{"compound": "rutile TiO2", "space_group": "P42/mnm", "system": "W on Ti's site, net spin 1 μB at charge +1 and 2 μB at charge 0", "method": "HSE06 hybrid DFT", "remark": "depends on the cell's size; the host also self-traps holes; such values missed their lab check", "emission bandwidth at 0 K for hole capture by a center of charge 0 [eV]": 0.53}
{"compound": "bare NiAl(110) surface", "system": "ordered monolayer of the carboxylic acid C13H10O2 (R-COOH → RCOO* + ½ H2, R = biphenyl-4-yl), 3.46 molecules/nm², 2 per cell", "method": "rev-vdW-DF2", "remark": "this kind of calculation missed its lab check", "adlayer thickness from the outermost atom of the uncoated surface to that of the adsorbates, disregarding hydrogen [Å]": 10.1}
{"compound": "hexagonal ZnO", "space_group": "No. 186", "system": "wurtzite phase, (0001) biaxial tension, equal in-plane strains, zero stress normal to the plane", "method": "r2SCAN meta-GGA", "volume strain ε_V at 0.8% in-plane biaxial strain [%]": 0.8, "volume strain ε_V at 2% in-plane biaxial strain [%]": 1.8, "volume strain ε_V at 4% in-plane biaxial strain [%]": 3.3, "volume strain ε_V at 5% in-plane biaxial strain [%]": 3.7, "volume strain ε_V at 5.5% in-plane biaxial strain [%]": 3.7, "volume strain ε_V at 6% in-plane biaxial strain [%]": 3.6}
{"compound": "CuI(110) surface", "system": "reaction Cu(PMe3)2* + I* → Cu vacancy + CuI(PMe3)2(g) at a top Cu atom (originally bonded to 3 I), 1.52 nm² slab cell", "method": "RPBE//r2SCAN+rVV10", "remark": "not checked against measurements; includes a rearrangement of the surface; the vacancy's form may be peculiar to r2SCAN+rVV10", "energy change on desorption of the etch product [eV]": -0.09}
{"compound": "rutile SnO2", "space_group": "P42/mnm", "system": "Ca on Sn's site, charge 0, spin 1, about C2v symmetry, nucleus: Sn with 6 O at 1.99 to 2.08 Å, 4.78 Å from the atom with the most spin, mean of 2 alike", "method": "PBEsol on HSE06 geometries", "remark": "the isotropic part lacks core polarization", "isotropic ¹¹⁹Sn hyperfine coupling constant A_iso [MHz]": 18.2, "anisotropic ¹¹⁹Sn hyperfine coupling constant b (A∥ = a + 2b) [MHz]": 0.17}
{"compound": "O_i near the SiO2/Al0.25Ga0.75N interface, both polar faces of Al0.25Ga0.75N", "system": "0.4 Å into the amorphous SiO2 from interface 2, the N face, (000-1), of Al0.25Ga0.75N against SiO2, bonded to 1 N + 1 Si at charge +1, bonded to 1 Al + 1 Ga + 1 Si at charge -2", "method": "TASK", "remark": "one site in one model; not converged with the cell's size; the same calculation in HSE06 missed its lab check", "E(0/-2) − E_V, with E_V of Al0.25Ga0.75N [eV]": 2.21}
{"compound": "cubic ScAl3", "space_group": "No. 221", "system": "L1₂ structure, shear on (110) along [1-10], all other stresses relaxed", "method": "r2SCAN meta-GGA", "d(Al–Sc) of the most stretched bond at shear strain γ = 17.5% [Å]": 3.044, "d(Al–Sc) of the most stretched bond at shear strain γ = 19.2% [Å]": 3.062, "d(Al–Sc) of the most stretched bond at shear strain γ = 21% [Å]": 3.081}
{"compound": "elementary step CHCCH* → CHC* + CH* on HfN(100) with mixed Hf/N termination", "method": "harmonic transition-state theory on r2SCAN+rVV10//rev-vdW-DF2", "remark": "the same calculation in rev-vdW-DF2 missed its lab check on barriers; the saddle is mainly another motion than the bond's breaking", "log10 of the forward rate constant in s⁻¹ at 200 °C": -11.5, "log10 of the forward rate constant in s⁻¹ at 300 °C": -7.2, "log10 of the forward rate constant in s⁻¹ at 400 °C": -4.2, "log10 k_b (s⁻¹ per site, unit coverages) at 300 °C": 4.0}